Relaxed structures from a DFT study of Bi on Al's site in Al7BN8 (Cm)

They can include metastable forms and reference structures, such as a clean host or a free molecule. Learned potentials proposed many of the starting structures, and made any amorphous part.

A periodic cell (Al41B6BiN48, charge -4), relaxed in HSE06 with forces of up to 0.15 eV/Å left:
96
Lattice="9.7657 0 0.0055 4.8829 -9.1373 0.0027 -0.0177 0 -10.5579" pbc="T T T"
N 8.002 -9.13 -10.507
Al 4.87 -3.036 -10.543
N 8.005 -3.04 -10.534
Al 9.885 -3.048 -10.512
Al 9.731 -0.018 -10.53
N 5.591 -7.6 -9.868
N 10.363 -7.591 -9.752
Al 12.219 -7.574 -9.765
Al 7.45 -7.53 -9.723
Al 2.496 -4.604 -9.706
N 10.372 -4.611 -9.661
N 5.5 -4.537 -9.636
Al 7.383 -4.543 -9.641
Al 7.374 -1.554 -9.62
Al 2.497 -1.471 -9.571
N 5.485 -1.535 -9.633
N 10.401 -1.525 -9.611
N 8.048 -7.266 -8.05
Al 9.866 -7.512 -7.934
N 12.457 -7.311 -7.914
N 3.033 -4.652 -7.894
Al 9.783 -4.557 -7.886
Bi 4.867 -7.882 -7.828
Al 4.949 -4.509 -7.835
N 7.909 -4.316 -7.82
N 7.833 -1.72 -7.762
Al 4.999 -1.468 -7.842
Al 9.747 -1.535 -7.839
N 3.12 -1.487 -7.714
Al 12.275 -9.085 -7.063
B 12.15 -6.042 -7.09
N 10.407 -9.062 -7.023
Al 7.404 -5.951 -6.982
N 10.533 -6.008 -7.021
Al 2.471 -3.141 -6.954
N 10.398 -3.101 -7.009
N 5.695 -2.956 -7.011
B 7.315 -3.022 -7.042
N 5.669 -5.676 -6.745
N 1.078 -0.547 -6.672
B 2.463 -0.596 -6.628
N 12.716 -6.088 -5.625
N 7.881 -3.055 -5.392
N 12.914 -9.106 -5.282
Al 9.936 -6.09 -5.26
Al 5.023 -3.069 -5.265
Al 9.784 -3.083 -5.273
N 3.096 -0.127 -5.295
Al 4.973 -0.001 -5.274
N 8.067 -6.113 -5.236
Al 4.839 -6.049 -5.209
N 3.13 -3.122 -5.219
Al 0.137 -0.067 -5.156
N 5.541 -7.625 -4.364
Al 7.414 -7.615 -4.383
N 10.432 -7.639 -4.364
Al 7.369 -4.613 -4.383
N 5.53 -1.515 -4.356
Al 7.406 -1.494 -4.383
Al 12.352 -7.506 -4.318
Al 2.579 -4.707 -4.277
N 10.426 -4.559 -4.345
N 5.511 -4.537 -4.278
Al 2.493 -1.662 -4.27
N 10.37 -1.622 -4.251
Al 4.892 -7.583 -2.597
Al 9.892 -7.62 -2.595
Al 4.866 -4.583 -2.572
Al 9.893 -4.566 -2.584
Al 4.963 -1.563 -2.581
N 7.962 -7.495 -2.532
N 7.962 -4.694 -2.546
N 3.049 -1.603 -2.466
N 7.911 -1.473 -2.526
Al 9.812 -1.522 -2.514
N 12.765 -7.977 -2.443
N 2.99 -4.212 -2.391
Al 12.365 -6.097 -1.934
N 5.765 -6.068 -1.766
N 10.486 -6.094 -1.768
B 7.378 -6.043 -1.755
N 5.532 -9.127 -1.717
Al 7.371 -9.102 -1.685
N 5.543 -3.066 -1.693
Al 7.381 -3.09 -1.71
B 2.471 -2.979 -1.661
N 10.578 -3.021 -1.681
B 7.344 -0.078 -1.72
N 5.686 -0.049 -1.746
N 7.913 -6.021 -0.241
Al 9.798 -6.08 -0.071
N 12.925 -6.081 -0.09
N 2.998 -2.992 -0.06
N 7.85 -0.058 -0.149
Al 5.028 -6.045 -0.046
Al 5.006 -0.015 -0.007

A periodic cell (Al41B6BiN48, charge +2), relaxed in DD-RSH-CAM with forces of up to 0.23 eV/Å left:
96
Lattice="9.7657 0 0.0055 4.8829 -9.1373 0.0027 -0.0177 0 -10.5579" pbc="T T T"
N 3.131 -0.021 -10.552
Al 4.998 -0.021 -10.553
N 12.896 -6.105 -10.526
Al 9.892 -3.051 -10.533
N 8.015 -3.041 -10.528
N 5.56 -7.641 -9.799
Al 7.475 -7.641 -9.697
Al 12.163 -7.589 -9.731
Al 2.482 -4.605 -9.651
N 10.312 -7.59 -9.637
N 5.485 -4.55 -9.626
N 10.374 -4.595 -9.629
Al 7.376 -4.528 -9.648
Al 7.358 -1.563 -9.65
Al 2.487 -1.492 -9.647
N 5.484 -1.549 -9.628
N 10.364 -1.484 -9.623
Bi 4.938 -7.622 -7.854
Al 9.837 -4.561 -7.859
Al 4.941 -4.49 -7.864
Al 9.805 -1.63 -7.868
Al 4.946 -1.505 -7.858
N 7.868 -7.74 -7.793
Al 9.818 -7.622 -7.846
N 12.624 -7.497 -7.81
N 3.032 -4.71 -7.789
N 7.922 -4.426 -7.797
N 7.91 -1.65 -7.798
N 3.038 -1.396 -7.787
N 10.386 -9.132 -6.984
N 10.569 -6.085 -6.998
Al 7.458 -6.049 -6.956
B 12.167 -6.022 -6.954
N 10.431 -3.073 -6.979
Al 2.497 -3.048 -6.965
N 5.711 -3.021 -7.001
B 7.335 -3.048 -6.978
B 2.53 -0.052 -6.967
N 5.591 -5.949 -6.909
N 0.871 -0.146 -6.933
Al 7.31 -0.072 -6.946
N 12.743 -6.089 -5.409
N 7.862 -3.046 -5.403
N 2.985 -0.011 -5.402
N 3.141 -3.05 -5.253
Al 9.76 -3.065 -5.265
Al 4.877 -0.001 -5.256
N 8.02 0 -5.264
N 8.026 -6.087 -5.236
Al 9.898 -6.091 -5.226
Al 4.862 -6.049 -5.19
Al 5.015 -3.029 -5.243
Al 0.114 -0.04 -5.17
Al 12.25 -7.65 -4.36
N 5.496 -7.588 -4.378
Al 7.387 -7.581 -4.362
N 10.38 -7.641 -4.35
Al 2.489 -4.523 -4.351
Al 2.505 -1.573 -4.352
Al 7.377 -1.497 -4.353
N 5.508 -4.567 -4.34
Al 7.388 -4.593 -4.347
N 10.384 -4.547 -4.343
N 10.388 -1.578 -4.339
N 5.502 -1.491 -4.349
Al 4.963 -7.626 -2.586
Al 9.847 -7.602 -2.57
Al 9.85 -4.583 -2.567
Al 4.962 -4.534 -2.573
Al 4.966 -1.537 -2.572
Al 9.848 -1.534 -2.571
N 12.813 -7.745 -2.523
N 7.926 -7.485 -2.52
N 7.932 -4.696 -2.512
N 3.048 -4.439 -2.513
N 3.048 -1.661 -2.516
N 7.929 -1.393 -2.517
N 5.721 -6.083 -1.766
B 7.354 -6.081 -1.739
N 10.441 -6.094 -1.71
Al 12.275 -6.089 -1.71
B 2.462 -3.047 -1.716
N 5.556 -3.04 -1.701
Al 7.393 -3.045 -1.694
N 10.604 -3.049 -1.722
N 0.673 -0.007 -1.748
Al 2.512 -0.009 -1.719
N 5.721 0.001 -1.738
B 7.337 -0.006 -1.744
N 7.875 -6.075 -0.136
N 2.986 -3.05 -0.112
Al 9.747 -0.055 -0.067
N 7.862 -0.002 -0.12
Al 9.764 -6.071 -0.013
Al 5.019 -6.038 -0.048
Al 4.882 -3.039 0.001

A periodic cell (Al41B6BiN48, charge +1, net moment 1 μB), relaxed in DD-RSH-CAM with forces of up to 0.25 eV/Å left:
96
Lattice="9.7657 0 0.0055 4.8829 -9.1373 0.0027 -0.0177 0 -10.5579" pbc="T T T"
Al 4.994 0.001 -10.55
N 12.892 -6.081 -10.539
Al 4.856 -3.029 -10.55
N 8.006 -3.015 -10.534
Al 9.881 -3.041 -10.517
N 3.123 0.001 -10.534
N 5.567 -7.608 -9.844
Al 7.461 -7.543 -9.764
N 10.348 -7.577 -9.69
Al 12.185 -7.567 -9.715
Al 7.374 -4.513 -9.655
Al 2.468 -4.602 -9.647
N 10.354 -4.594 -9.629
N 5.486 -4.536 -9.637
Al 2.475 -1.47 -9.617
N 5.466 -1.535 -9.624
Al 7.349 -1.538 -9.648
N 10.358 -1.475 -9.6
N 7.973 -7.307 -8.043
Al 9.791 -7.55 -7.906
Al 9.802 -4.579 -7.861
Al 4.941 -4.497 -7.87
Bi 5.011 -7.707 -7.823
N 12.575 -7.433 -7.817
N 3.034 -4.721 -7.804
N 7.899 -4.305 -7.796
Al 9.779 -1.658 -7.844
N 7.888 -1.599 -7.796
Al 4.955 -1.492 -7.843
N 3.043 -1.474 -7.719
N 10.347 -9.09 -7.004
Al 12.174 -9.13 -6.968
N 10.572 -6.066 -6.995
B 12.157 -6.064 -6.997
Al 7.444 -5.943 -7.001
N 10.413 -3.118 -6.972
N 5.693 -3.002 -7.001
B 7.327 -3.017 -7.001
N 5.588 -5.922 -6.912
Al 2.475 -3.148 -6.947
N 0.943 -0.38 -6.791
B 2.406 -0.528 -6.7
N 12.741 -6.103 -5.393
N 7.854 -3.038 -5.401
N 2.995 -0.114 -5.36
N 8.012 -6.098 -5.259
Al 9.747 -3.084 -5.258
Al 4.884 -0.016 -5.269
N 7.996 -0.004 -5.267
Al 4.862 -6.061 -5.216
Al 9.886 -6.101 -5.246
N 3.121 -3.082 -5.232
Al 5.003 -3.042 -5.248
Al 0.087 -0.079 -5.14
N 10.367 -7.653 -4.361
Al 12.245 -7.651 -4.359
N 5.492 -7.611 -4.388
Al 7.376 -7.602 -4.388
Al 7.376 -4.599 -4.368
Al 7.366 -1.503 -4.357
Al 2.482 -4.562 -4.34
N 5.497 -4.574 -4.344
N 10.377 -4.565 -4.341
Al 2.482 -1.64 -4.275
N 10.367 -1.616 -4.289
N 5.495 -1.505 -4.349
Al 4.969 -7.623 -2.588
Al 9.836 -7.603 -2.583
Al 9.841 -4.579 -2.572
Al 4.951 -4.527 -2.581
Al 4.967 -1.533 -2.568
N 12.812 -7.744 -2.523
N 7.921 -7.501 -2.549
N 7.923 -4.673 -2.544
N 3.038 -4.434 -2.502
N 3.047 -1.673 -2.476
Al 9.825 -1.541 -2.54
N 7.913 -1.386 -2.513
N 5.709 -6.066 -1.786
B 7.35 -6.036 -1.754
N 10.597 -9.134 -1.739
N 10.437 -6.092 -1.733
Al 12.268 -6.09 -1.71
N 10.595 -3.053 -1.7
B 2.456 -3.044 -1.69
N 5.545 -3.037 -1.697
Al 7.381 -3.039 -1.699
N 0.666 -0.012 -1.746
Al 2.505 -0.002 -1.706
B 7.335 0 -1.735
N 7.874 -6.017 -0.238
N 12.75 -9.129 -0.121
Al 5.013 -6.029 -0.053
N 2.975 -3.037 -0.089
Al 9.76 -6.067 -0.032
Al 9.757 -0.023 -0.05

A periodic cell (Al41B6BiN48), relaxed in DD-RSH-CAM with forces of up to 0.13 eV/Å left:
96
Lattice="9.7657 0 0.0055 4.8829 -9.1373 0.0027 -0.0177 0 -10.5579" pbc="T T T"
Al 4.854 -3.02 -10.551
N 8 -9.13 -10.527
Al 9.872 -9.13 -10.549
N 8.005 -3.009 -10.535
Al 9.88 -3.032 -10.503
N 5.555 -7.581 -9.859
Al 7.436 -7.529 -9.767
N 10.343 -7.573 -9.709
Al 12.182 -7.547 -9.705
Al 7.366 -4.51 -9.656
Al 2.463 -4.595 -9.648
N 10.346 -4.595 -9.634
N 5.48 -4.523 -9.646
Al 2.483 -1.464 -9.598
N 5.477 -1.527 -9.633
Al 7.36 -1.526 -9.644
N 10.364 -1.466 -9.59
N 7.991 -7.265 -8.071
Al 9.798 -7.546 -7.916
Al 9.778 -4.596 -7.868
Al 4.931 -4.5 -7.874
Bi 4.99 -7.742 -7.8
N 12.538 -7.392 -7.841
N 3.023 -4.716 -7.815
N 7.885 -4.298 -7.802
Al 9.801 -1.657 -7.816
N 7.894 -1.59 -7.793
Al 4.967 -1.491 -7.848
N 3.081 -1.513 -7.728
B 12.131 -6.081 -7.052
N 10.348 -9.087 -7.006
Al 12.182 -9.095 -6.983
N 10.55 -6.063 -6.995
Al 7.419 -5.941 -7.009
Al 2.462 -3.151 -6.952
N 10.399 -3.161 -6.977
N 5.698 -2.995 -7.006
B 7.325 -3.011 -7.008
N 5.572 -5.909 -6.923
N 1.022 -0.549 -6.69
B 2.412 -0.619 -6.643
N 12.743 -6.105 -5.379
N 7.86 -3.039 -5.402
N 8.008 -6.1 -5.265
Al 9.884 -6.101 -5.251
Al 9.755 -3.086 -5.259
Al 5.001 -3.04 -5.256
N 3.035 -0.124 -5.313
Al 4.9 -0.016 -5.265
N 8.005 -0.003 -5.272
Al 4.863 -6.066 -5.232
N 3.117 -3.082 -5.233
Al 0.109 -0.101 -5.145
N 5.499 -7.618 -4.391
Al 7.385 -7.615 -4.398
N 10.378 -7.65 -4.359
Al 12.257 -7.648 -4.362
Al 7.373 -4.599 -4.377
Al 7.379 -1.502 -4.363
Al 2.483 -4.568 -4.347
N 5.495 -4.572 -4.349
N 10.377 -4.571 -4.337
Al 2.471 -1.64 -4.272
N 5.51 -1.51 -4.348
N 10.353 -1.636 -4.248
Al 4.975 -7.622 -2.592
Al 9.836 -7.599 -2.587
N 7.921 -7.498 -2.55
N 7.922 -4.664 -2.551
Al 9.841 -4.572 -2.571
Al 4.947 -4.523 -2.589
Al 4.968 -1.531 -2.573
N 12.814 -7.743 -2.522
N 3.037 -4.429 -2.504
N 3.047 -1.674 -2.47
Al 9.818 -1.541 -2.517
N 7.91 -1.382 -2.506
N 5.706 -6.055 -1.798
B 7.345 -6.028 -1.759
N 10.594 -9.131 -1.741
B 12.22 -9.133 -1.727
N 10.433 -6.088 -1.737
Al 12.266 -6.085 -1.716
N 10.594 -3.053 -1.685
B 2.457 -3.037 -1.682
N 5.543 -3.035 -1.7
Al 7.378 -3.035 -1.699
N 0.666 -0.009 -1.74
Al 2.503 0 -1.703
N 7.867 -6.006 -0.25
N 12.752 -9.118 -0.121
Al 5.006 -6.023 -0.057
N 2.974 -3.03 -0.089
Al 4.882 -9.136 -0.039
Al 9.75 -6.066 -0.036
N 12.9 -6.066 0.006

A periodic cell (Al41B6BiN48, charge -1, net moment 1 μB), relaxed in DD-RSH-CAM with forces of up to 0.16 eV/Å left:
96
Lattice="9.7657 0 0.0055 4.8829 -9.1373 0.0027 -0.0177 0 -10.5579" pbc="T T T"
Al 4.864 -3.018 -10.552
N 8.014 -9.132 -10.523
N 8.011 -3.015 -10.542
Al 9.888 -3.047 -10.511
Al 9.736 -0.002 -10.547
N 5.585 -7.579 -9.871
N 10.368 -7.579 -9.713
Al 12.214 -7.559 -9.687
Al 7.446 -7.533 -9.749
Al 7.367 -4.512 -9.653
Al 2.466 -4.601 -9.643
N 10.349 -4.604 -9.635
N 5.482 -4.515 -9.646
Al 2.49 -1.472 -9.604
N 5.482 -1.523 -9.638
Al 7.369 -1.528 -9.646
N 10.385 -1.504 -9.609
N 8.033 -7.255 -8.073
Al 9.832 -7.527 -7.912
Al 9.764 -4.578 -7.867
Al 4.925 -4.498 -7.866
Bi 4.937 -7.821 -7.831
N 12.501 -7.331 -7.816
N 3.01 -4.682 -7.815
N 7.88 -4.312 -7.81
N 7.848 -1.667 -7.78
Al 9.764 -1.606 -7.838
Al 4.978 -1.485 -7.85
N 3.094 -1.497 -7.736
N 10.373 -9.081 -7.016
Al 12.221 -9.099 -7.025
Al 7.398 -5.954 -7.012
N 10.542 -6.029 -6.985
B 12.122 -6.047 -7.044
Al 2.448 -3.123 -6.957
N 10.383 -3.13 -6.992
N 5.685 -2.987 -7.007
B 7.31 -3.017 -7.031
N 5.585 -5.84 -6.898
N 1.041 -0.565 -6.684
B 2.428 -0.61 -6.645
N 12.743 -6.088 -5.367
N 7.854 -3.05 -5.394
Al 4.871 -6.061 -5.254
N 8.01 -6.096 -5.258
Al 9.88 -6.092 -5.252
Al 9.749 -3.077 -5.27
Al 5 -3.046 -5.263
N 3.048 -0.115 -5.311
Al 4.916 -0.01 -5.279
N 8.013 -0.004 -5.286
N 3.111 -3.074 -5.234
Al 0.119 -0.086 -5.154
N 5.502 -7.613 -4.377
Al 7.384 -7.607 -4.4
N 10.382 -7.644 -4.363
Al 12.262 -7.642 -4.381
Al 7.363 -4.6 -4.376
N 5.508 -1.508 -4.355
Al 7.38 -1.505 -4.38
Al 2.484 -4.562 -4.347
N 5.487 -4.566 -4.33
N 10.377 -4.56 -4.338
Al 2.469 -1.631 -4.279
N 10.352 -1.627 -4.247
Al 4.974 -7.627 -2.583
Al 9.835 -7.602 -2.594
Al 9.84 -4.573 -2.576
Al 4.949 -4.526 -2.579
Al 4.967 -1.529 -2.581
N 12.813 -7.742 -2.536
N 7.92 -7.505 -2.547
N 7.922 -4.668 -2.545
N 3.037 -4.43 -2.5
N 3.045 -1.674 -2.476
Al 9.818 -1.534 -2.514
N 7.909 -1.387 -2.524
N 10.59 -9.131 -1.755
N 5.709 -6.059 -1.787
B 7.349 -6.033 -1.752
N 10.434 -6.091 -1.743
Al 12.268 -6.093 -1.715
N 10.597 -3.058 -1.695
B 2.462 -3.044 -1.683
N 5.544 -3.03 -1.704
Al 7.379 -3.033 -1.704
N 0.661 -0.011 -1.718
Al 2.499 -0.003 -1.69
B 7.34 0 -1.732
N 12.739 -9.127 -0.163
N 7.88 -6.01 -0.248
N 2.986 -3.039 -0.096
Al 9.902 -9.129 0.003
Al 9.762 -6.076 -0.034
N 12.91 -6.07 0.004
Al 5.017 -6.025 -0.04

A periodic cell (Al41B6BiN48, charge -2), relaxed in DD-RSH-CAM with forces of up to 0.16 eV/Å left:
96
Lattice="9.7657 0 0.0055 4.8829 -9.1373 0.0027 -0.0177 0 -10.5579" pbc="T T T"
N 8.007 -9.125 -10.51
Al 9.885 -9.122 -10.548
Al 14.575 -9.131 -10.51
N 12.885 -6.088 -10.527
Al 4.858 -3.011 -10.537
N 7.995 -2.999 -10.528
Al 9.873 -3.042 -10.498
N 5.582 -7.578 -9.842
N 10.381 -7.581 -9.704
Al 7.438 -7.526 -9.72
Al 12.24 -7.61 -9.632
Al 2.46 -4.606 -9.623
N 10.341 -4.601 -9.624
N 5.471 -4.508 -9.635
Al 7.358 -4.502 -9.635
Al 2.481 -1.468 -9.59
N 5.483 -1.516 -9.634
Al 7.384 -1.482 -9.616
N 10.381 -1.509 -9.602
N 8.053 -7.238 -8.059
Al 9.855 -7.503 -7.902
Al 9.74 -4.566 -7.854
Bi 4.838 -7.865 -7.828
N 12.466 -7.23 -7.761
N 2.997 -4.636 -7.8
Al 4.916 -4.486 -7.843
N 7.865 -4.321 -7.799
Al 9.727 -1.597 -7.835
Al 4.979 -1.467 -7.846
N 7.819 -1.735 -7.733
N 3.093 -1.478 -7.727
Al 12.235 -9.1 -7.082
N 10.378 -9.066 -7.013
Al 7.368 -5.955 -7.002
N 10.515 -5.992 -6.953
B 12.104 -5.992 -7.005
N 10.36 -3.119 -6.978
N 5.66 -2.969 -6.995
B 7.29 -3.026 -7.029
N 5.58 -5.789 -6.862
Al 2.425 -3.092 -6.948
N 1.03 -0.573 -6.683
B 2.412 -0.599 -6.645
N 7.837 -3.059 -5.37
N 12.88 -9.133 -5.302
Al 4.858 -6.051 -5.252
N 12.725 -6.055 -5.344
Al 9.73 -3.064 -5.255
Al 4.984 -3.045 -5.255
N 3.039 -0.107 -5.308
Al 4.912 0 -5.281
N 7.99 -6.096 -5.238
Al 9.854 -6.075 -5.232
N 3.091 -3.059 -5.22
Al 0.104 -0.066 -5.166
N 5.494 -7.606 -4.362
Al 7.371 -7.607 -4.385
N 10.372 -7.632 -4.361
Al 12.256 -7.629 -4.393
Al 7.339 -4.598 -4.362
N 5.494 -1.501 -4.354
Al 7.368 -1.5 -4.393
N 5.465 -4.557 -4.302
Al 2.471 -4.545 -4.322
N 10.361 -4.545 -4.316
Al 2.455 -1.614 -4.268
N 10.34 -1.607 -4.24
N 12.804 -7.728 -2.552
Al 4.962 -7.622 -2.57
Al 9.826 -7.598 -2.59
Al 9.826 -4.568 -2.556
Al 4.933 -4.521 -2.557
Al 4.95 -1.525 -2.581
N 7.913 -7.5 -2.536
N 7.907 -4.668 -2.528
N 3.021 -4.423 -2.474
N 3.03 -1.666 -2.462
Al 9.802 -1.525 -2.505
N 7.893 -1.391 -2.544
N 10.564 -9.13 -1.762
N 5.698 -6.051 -1.765
Al 7.365 -9.129 -1.671
N 10.425 -6.088 -1.729
Al 12.261 -6.102 -1.693
B 7.339 -6.02 -1.732
N 10.581 -3.052 -1.68
B 2.451 -3.044 -1.669
N 5.534 -3.02 -1.692
Al 7.371 -3.02 -1.694
N 0.643 -0.006 -1.696
B 7.326 -0.003 -1.746
N 12.709 -9.134 -0.252
N 7.873 -6.005 -0.233
N 2.977 -3.035 -0.085
Al 9.76 -6.08 -0.013
Al 5.009 -6.029 -0.016

A periodic cell (Al41B6BiN48, charge -3, net moment 1 μB), relaxed in DD-RSH-CAM with forces of up to 0.20 eV/Å left:
96
Lattice="9.7657 0 0.0055 4.8829 -9.1373 0.0027 -0.0177 0 -10.5579" pbc="T T T"
Al 4.868 -3.032 -10.553
N 7.999 -9.125 -10.507
N 8.004 -3.029 -10.528
Al 9.883 -3.033 -10.507
N 5.58 -7.582 -9.848
Al 12.21 -7.559 -9.772
N 10.361 -7.584 -9.745
Al 7.45 -7.521 -9.745
Al 2.489 -4.596 -9.709
N 10.366 -4.599 -9.659
N 5.502 -4.532 -9.645
Al 7.384 -4.531 -9.647
Al 2.497 -1.467 -9.572
N 5.484 -1.536 -9.629
Al 7.371 -1.546 -9.62
N 10.393 -1.497 -9.596
N 8.037 -7.25 -8.07
Al 9.845 -7.524 -7.938
N 12.508 -7.356 -7.922
N 3.035 -4.67 -7.896
Al 9.789 -4.575 -7.886
Al 4.941 -4.506 -7.862
Bi 4.919 -7.818 -7.806
N 7.903 -4.309 -7.808
N 7.865 -1.664 -7.764
Al 9.785 -1.585 -7.82
Al 4.994 -1.483 -7.838
N 3.114 -1.505 -7.707
B 12.155 -6.067 -7.091
N 10.39 -9.071 -7.017
Al 12.243 -9.075 -7.018
N 10.54 -6.036 -7.03
Al 7.413 -5.948 -6.996
N 10.407 -3.131 -6.998
N 5.704 -2.982 -7.004
B 7.333 -3.01 -7.022
Al 2.476 -3.165 -6.947
N 5.609 -5.813 -6.848
N 1.068 -0.564 -6.665
B 2.451 -0.623 -6.618
N 12.715 -6.099 -5.637
N 7.887 -3.041 -5.395
N 12.91 -9.104 -5.269
N 8.045 -6.106 -5.254
Al 9.928 -6.095 -5.265
Al 5.016 -3.054 -5.256
Al 9.79 -3.086 -5.264
N 3.084 -0.136 -5.298
Al 4.957 -0.004 -5.266
Al 4.822 -6.059 -5.205
N 3.131 -3.125 -5.215
Al 0.132 -0.085 -5.145
N 5.538 -7.628 -4.38
Al 7.41 -7.616 -4.385
N 10.42 -7.638 -4.364
Al 7.388 -4.602 -4.375
N 5.531 -1.513 -4.352
Al 7.406 -1.485 -4.367
Al 12.342 -7.507 -4.309
Al 2.569 -4.709 -4.279
N 5.526 -4.55 -4.327
N 10.416 -4.569 -4.346
Al 2.492 -1.669 -4.259
N 10.371 -1.63 -4.241
Al 4.898 -7.583 -2.605
Al 9.891 -7.612 -2.592
Al 4.877 -4.575 -2.599
Al 9.895 -4.564 -2.581
Al 4.969 -1.553 -2.575
N 7.961 -7.49 -2.539
N 7.962 -4.684 -2.548
N 3.055 -1.602 -2.462
N 7.917 -1.461 -2.512
Al 9.818 -1.522 -2.508
N 12.771 -7.959 -2.434
N 2.998 -4.217 -2.397
Al 12.358 -6.085 -1.919
N 5.756 -6.062 -1.778
N 10.483 -6.089 -1.762
B 7.376 -6.038 -1.759
N 5.542 -9.121 -1.723
Al 7.38 -9.1 -1.691
N 5.547 -3.065 -1.704
Al 7.383 -3.08 -1.705
B 2.477 -2.983 -1.664
N 10.581 -3.019 -1.673
B 7.351 -0.062 -1.718
N 5.695 -0.041 -1.735
N 7.907 -6.013 -0.246
Al 9.793 -6.072 -0.068
N 12.92 -6.072 -0.083
Al 5.021 -6.034 -0.06
N 2.995 -2.987 -0.058
N 7.867 -0.041 -0.113
Al 5.005 -0.009 0.001
Al 9.763 -0.004 0.004

A periodic cell (Al41B6BiN48, charge -4), relaxed in DD-RSH-CAM with forces of up to 0.14 eV/Å left:
96
Lattice="9.7657 0 0.0055 4.8829 -9.1373 0.0027 -0.0177 0 -10.5579" pbc="T T T"
N 8.003 -9.13 -10.504
Al 4.871 -3.034 -10.543
N 8.005 -3.038 -10.535
Al 9.885 -3.048 -10.512
Al 9.735 -0.015 -10.525
N 5.594 -7.598 -9.864
N 10.365 -7.59 -9.757
Al 12.216 -7.571 -9.767
Al 7.451 -7.526 -9.727
Al 2.495 -4.606 -9.705
N 10.371 -4.61 -9.66
N 5.501 -4.534 -9.639
Al 7.383 -4.539 -9.643
Al 7.372 -1.553 -9.623
Al 2.496 -1.474 -9.575
N 5.483 -1.533 -9.633
N 10.403 -1.528 -9.612
N 8.065 -7.238 -8.067
Al 9.874 -7.507 -7.937
N 12.45 -7.322 -7.917
N 3.035 -4.652 -7.895
Al 9.783 -4.557 -7.885
Bi 4.864 -7.88 -7.837
Al 4.953 -4.508 -7.837
N 7.91 -4.312 -7.822
N 7.833 -1.714 -7.767
Al 4.993 -1.468 -7.843
Al 9.751 -1.539 -7.84
N 3.116 -1.491 -7.713
Al 12.263 -9.091 -7.057
B 12.149 -6.05 -7.087
N 10.4 -9.063 -7.022
N 10.534 -6.007 -7.018
Al 7.407 -5.944 -6.984
Al 2.469 -3.147 -6.952
N 10.398 -3.104 -7.008
N 5.694 -2.951 -7.013
B 7.313 -3.018 -7.05
N 5.679 -5.664 -6.745
N 1.075 -0.557 -6.669
B 2.456 -0.607 -6.624
N 12.719 -6.092 -5.629
N 7.881 -3.053 -5.388
N 12.912 -9.108 -5.284
Al 9.932 -6.091 -5.258
Al 5.023 -3.07 -5.264
Al 9.784 -3.083 -5.272
N 3.092 -0.131 -5.297
Al 4.967 -0.004 -5.273
Al 4.843 -6.051 -5.221
N 8.064 -6.115 -5.237
N 3.13 -3.122 -5.219
Al 0.136 -0.07 -5.155
N 5.539 -7.626 -4.362
Al 7.411 -7.616 -4.382
N 10.429 -7.641 -4.365
Al 7.366 -4.614 -4.386
N 5.531 -1.516 -4.356
Al 7.406 -1.492 -4.381
Al 12.351 -7.506 -4.317
Al 2.579 -4.71 -4.28
N 10.425 -4.562 -4.346
N 5.508 -4.539 -4.278
Al 2.492 -1.665 -4.267
N 10.371 -1.624 -4.247
Al 4.897 -7.588 -2.593
Al 9.891 -7.617 -2.596
Al 4.872 -4.577 -2.571
Al 9.892 -4.568 -2.587
Al 4.967 -1.56 -2.58
N 7.961 -7.5 -2.534
N 7.959 -4.692 -2.548
N 3.051 -1.603 -2.465
N 7.915 -1.473 -2.524
Al 9.816 -1.523 -2.512
N 12.769 -7.972 -2.44
N 2.996 -4.217 -2.391
Al 12.36 -6.095 -1.929
N 5.758 -6.066 -1.762
N 10.483 -6.093 -1.767
B 7.376 -6.039 -1.752
N 5.533 -9.13 -1.712
Al 7.371 -9.104 -1.682
N 5.545 -3.062 -1.692
Al 7.381 -3.088 -1.71
B 2.476 -2.987 -1.663
N 10.579 -3.025 -1.68
B 7.351 -0.072 -1.718
N 5.688 -0.046 -1.745
N 7.912 -6.019 -0.244
Al 9.796 -6.079 -0.07
N 12.924 -6.081 -0.086
N 3.001 -2.995 -0.058
N 7.854 -0.055 -0.141
Al 5.026 -6.046 -0.04
Al 5.005 -0.012 -0.006
